Computed values

* BaAg2SnSe4 (I222), -1.5% uniaxial strain along [001]: PBE theoretical direct band gap 0.435 eV
* orthorhombic TeMoO6 (Cmcm): HSE06@PBE (remark: doubtful: the step to a band edge, which was taken from another method's bands, may not hold here) theoretical direct band gap 1.715 eV
* titanium(IV) oxide-II (Pbcn), +0.8% uniaxial strain along [001]: HSE06 theoretical direct band gap 4.130 eV [experiment: unstrained TiO2 (anatase, I41/amd): smallest direct gap = 3.5 eV]
* trigonal W2Mo2SSe7 (P3m1), -2.4% biaxial strain in the (0001) plane: optB88-vdW theoretical direct band gap 1.063 eV
* Sc3GaN4 (R-3m): HSEsol theoretical direct band gap 2.685 eV
* hexagonal lithium titanium oxide (Li8TiO6) (P63cm): PBE theoretical direct band gap 4.251 eV
* tetragonal ordered Cd0.5Hg0.5I2 (P-4m2): LDA theoretical direct band gap 1.242 eV
* monoclinic Sn2Ge2SSe3 (Pm): HSE06@PBE theoretical direct band gap 1.324 eV